Simulation summary

α-Al2O3 [R-3c], B on O's site by DD-RSH-CAM => minimum B–Al interatomic distance in charge state -2 1.91 Å, Δr(B) from the lattice site, q = -2 0.05 Å, minimum B–Al interatomic distance in charge state -3 1.87 Å, Δr(B) from the lattice site, q = -3 0.04 Å